{"formula": "A-lanthana", "case": "pair made of an Al substitutional on La and an O monovacancy (AlLa–VO), charge +1, spin 1/2, on the O site with 6 La at a mean 2.73 Å, about Cs symmetry, nucleus: La with 7 O at 2.35 to 2.77 Å, 3.82 Å from the atom with the most spin, mean of 2 alike", "xc": "PBEsol on HSE06 geometries", "remark": "the isotropic part lacks core polarization", "¹³⁹La isotropic hyperfine coupling constant [MHz]": 18.5, "lanthanum-139 axial hyperfine parameter b (with A∥ = a + 2b) [MHz]": 0.17}